Calculated properties

| crystal | case | theory | remark | free-surface segregation energy from a substitutional site in bulk Mo (negative if bound) (solute at its most stable site on either fracture surface) [eV] |
|---|---|---|---|---|
| sigma-9 (114)[1-10] symmetric tilt grain boundary in bcc Mo containing Zn | solute concentration at the boundary of 1 atom/0.84 nm² | r²SCAN | not checked against measurements | -1.82 |